Computed values

We ran r2SCAN with semicore states on an O atom (bonded to 3 In and 1 Zn at 1.93 to 2.29 Å) in amorphous indium gallium zinc oxide with an atomic ratio of In:Ga:Zn = 4:1:1 (no defects, quench #6) (remark: such values missed their lab check; a learned potential made the glass) and found that its ¹⁷O NMR quadrupolar coupling parameter C_Q is -2.23 MHz.
We ran LAK on r2SCAN geometries on an O atom (bonded to 2 In and 1 Ga; 3.43 Å from the defect) at interstitial H (charge +1; as a hydroxyl; nearest metals Zn at 2.4 Å, In at 2.6 Å, In at 2.7 Å, In at 2.8 Å and In at 3.4 Å) in amorphous indium gallium zinc oxide with an atomic ratio of In:Ga:Zn = 3:1:1 (remark: such values missed their lab check; a learned potential made the glass) and found that its ¹⁷O NMR quadrupolar coupling parameter C_Q is 4.76 MHz.
When an O atom (bonded to 3 In and 1 Ga at 1.90 to 2.34 Å) in amorphous indium gallium zinc oxide with an atomic ratio of In:Ga:Zn = 2:3:1 (no defects, quench #3) is calculated with r2SCAN with semicore states (remark: such values missed their lab check; a learned potential made the glass), the ¹⁷O NMR quadrupolar coupling parameter C_Q is 2.56 MHz.
When an O atom (bonded to 2 Ga and 2 Zn; 2.63 Å from the defect) at an O vacancy holding one H (charge -1; as H on metal; the missing O was bonded to 2 Ga and 2 Zn; nearest metals Ga at 1.7 Å, Zn at 2.1 Å, Ga at 2.3 Å, Zn at 2.4 Å and Zn at 2.8 Å) in non-crystalline Ga-Zn oxide of metal composition Ga:Zn = 1:1 is calculated with HSE06 on r2SCAN geometries (remark: such values missed their lab check; a learned potential made the glass; it may ionize in a larger cell; metals trap two of the electrons), the ¹⁷O NMR quadrupolar coupling parameter C_Q is 2.36 MHz.
When an O atom (bonded to 2 Ga and 1 Zn; 3.98 Å from the defect) at interstitial H (charge -1; as H on metal; nearest metals Zn at 1.7 Å, Ga at 1.7 Å, Zn at 2.5 Å, Ga at 2.9 Å and Ga at 3.1 Å) in non-crystalline Ga-Zn oxide of metal composition Ga:Zn = 5:1 is calculated with LAK on r2SCAN geometries (remark: such values missed their lab check; a learned potential made the glass; usually not the lowest form at this charge), the ¹⁷O NMR quadrupolar coupling parameter C_Q is 5.76 MHz.
We ran r2SCAN meta-GGA on an O atom (bonded to 3 In; 3.69 Å from the defect) at an O vacancy holding one H (charge -1; as H on metal; the missing O was bonded to 4 In; nearest metals In at 1.9 Å, In at 2.0 Å, In at 2.3 Å, In at 2.9 Å and Zn at 3.7 Å) in non-crystalline In-Zn oxide of metal composition In:Zn = 5:1 (remark: such values missed their lab check; a learned potential made the glass; it may ionize in a larger cell; metals trap two of the electrons, and in HSE06 such forms are almost never as stable as charge +1) and found that its ¹⁷O NMR quadrupolar coupling parameter C_Q is 4.60 MHz and its asymmetry parameter of the nuclear quadrupole interaction is 0.40.
We ran LAK on r2SCAN geometries on an O atom (bonded to 2 In and 1 Ga; to 1 In and 2 Ga without the defect; 2.14 Å from the defect) at an O vacancy (charge +2; the missing O was bonded to 3 In and 1 Ga; nearest metals In at 2.1 Å, Ga at 2.2 Å, In at 2.3 Å, In at 2.6 Å and Ga at 3.4 Å) in amorphous In-Ga oxide (In:Ga = 1:1) (remark: such values missed their lab check; a learned potential made the glass; the sign means little, as η is near 1) and found that its ¹⁷O NMR quadrupolar coupling parameter C_Q is -5.77 MHz.
We ran HSE06 on r2SCAN geometries on an O atom (bonded to 3 In; to 4 In without the defect; 2.60 Å from the defect) at two interstitial H from a split H2 (charge 0; as one H on metal and a hydroxyl; the metals nearest to either H are In at 1.7 Å, In at 2.7 Å, In at 2.8 Å, In at 2.9 Å and In at 3.2 Å) in amorphous-phase In2O3 (remark: such values missed their lab check; a learned potential made the glass; includes a lasting rearrangement of the glass) and found that its ¹⁷O NMR quadrupolar coupling parameter C_Q is -3.31 MHz.
We ran LAK on r2SCAN geometries on an O atom (of a hydroxyl; neighbours Ga at 2.03 Å (which has 5 O), Ga at 2.04 Å (5 O), Zn at 2.11 Å (4 O); H at 0.975 Å; 0.97 Å from the defect) at an O vacancy holding two H (charge +2; as one H on metal and a hydroxyl; the missing O was bonded to 2 Ga and 1 Zn; nearest metals Zn at 1.7 Å, Ga at 1.8 Å, Ga at 3.1 Å, Ga at 3.3 Å and Ga at 3.3 Å) in non-crystalline Ga-Zn oxide of metal composition Ga:Zn = 2:1 (remark: such values missed their lab check; a learned potential made the glass; includes a lasting rearrangement of the glass) and found that its ¹⁷O NMR quadrupolar coupling parameter C_Q is -5.15 MHz and its asymmetry parameter of the nuclear quadrupole interaction is 0.43.
We ran HSE06 on r2SCAN geometries on an O atom (neighbours Ga at 1.77 Å (which has 3 O), Zn at 1.98 Å (4 O), In at 2.10 Å (5 O); 3.03 Å from the defect) at an O vacancy (charge 0; the missing O was bonded to 1 In and 2 Ga; nearest metals Ga at 1.6 Å, In at 1.9 Å, Ga at 2.4 Å, Zn at 2.8 Å and In at 3.6 Å) in amorphous indium gallium zinc oxide with an atomic ratio of In:Ga:Zn = 1:2:1 (remark: such values missed their lab check; a learned potential made the glass) and found that its ¹⁷O NMR quadrupolar coupling parameter C_Q is 6.13 MHz and its asymmetry parameter of the nuclear quadrupole interaction is 0.61.
When an O atom (bonded to 1 Ga and 3 Zn; 3.14 Å from the defect) at interstitial H (charge -1; as a hydroxyl; nearest metals Zn at 2.4 Å, Zn at 2.5 Å, Zn at 2.5 Å, Ga at 2.5 Å and Zn at 2.9 Å) in amorphous indium gallium zinc oxide with an atomic ratio of In:Ga:Zn = 1:1:2 is calculated with r2SCAN meta-GGA (remark: such values missed their lab check; a learned potential made the glass; it may ionize in a larger cell; metals trap two of the electrons, and in HSE06 such forms are almost never as stable as charge +1), the ¹⁷O NMR quadrupolar coupling parameter C_Q is 2.02 MHz and the asymmetry parameter of the nuclear quadrupole interaction is 0.76.
When an O atom (bonded to 2 In and 2 Zn; 2.45 Å from the defect) at an O vacancy (charge +2; the missing O was bonded to 1 In and 3 Zn; nearest metals Zn at 2.2 Å, In at 2.3 Å, Zn at 2.3 Å, Zn at 2.5 Å and Zn at 3.3 Å) in amorphous In-Zn oxide (In:Zn = 1:5) is calculated with HSE06 on r2SCAN geometries (remark: such values missed their lab check; a learned potential made the glass), the ¹⁷O NMR quadrupolar coupling parameter C_Q is 2.81 MHz.
When an O atom (neighbours Ga at 1.88 Å (which has 4 O), Zn at 1.97 Å (4 O), In at 2.05 Å (5 O); 2.72 Å from the defect) at an O vacancy (charge 0; the missing O was bonded to 1 In and 2 Ga; nearest metals Ga at 1.5 Å, In at 1.9 Å, Ga at 2.2 Å, Ga at 3.4 Å and Ga at 3.5 Å) in amorphous indium gallium zinc oxide with an atomic ratio of In:Ga:Zn = 3:2:1 is calculated with r2SCAN meta-GGA (remark: such values missed their lab check; a learned potential made the glass), the ¹⁷O NMR quadrupolar coupling parameter C_Q is -4.36 MHz and the asymmetry parameter of the nuclear quadrupole interaction is 0.83.
We ran r2SCAN meta-GGA on an O atom (bonded to 1 Ga and 2 Zn; 2.97 Å from the defect) at interstitial H (charge -1; as H on metal; nearest metals Zn at 1.6 Å, Zn at 1.6 Å, Ga at 3.0 Å, Zn at 3.5 Å and Zn at 3.6 Å) in amorphous Ga-Zn oxide (Ga:Zn = 1:2) (remark: such values missed their lab check; a learned potential made the glass; usually not the lowest form at this charge; includes a lasting rearrangement of the glass) and found that its ¹⁷O NMR quadrupolar coupling parameter C_Q is 4.32 MHz and its asymmetry parameter of the nuclear quadrupole interaction is 0.56.
When an O atom (bonded to 1 In and 3 Ga at 1.83 to 2.60 Å) in non-crystalline In-Ga oxide of metal composition In:Ga = 1:2 (no defects, quench #4) is calculated with LAK on r2SCAN geometries (remark: such values missed their lab check; a learned potential made the glass; the sign means little, as η is near 1), the ¹⁷O NMR quadrupolar coupling parameter C_Q is 2.52 MHz.
When an O atom (bonded to 1 Ga and 3 Zn at 1.85 to 2.23 Å) in non-crystalline Ga-Zn oxide of metal composition Ga:Zn = 1:5 (no defects, quench #4) is calculated with LAK on r2SCAN geometries (remark: such values missed their lab check; a learned potential made the glass), the ¹⁷O NMR quadrupolar coupling parameter C_Q is 3.73 MHz.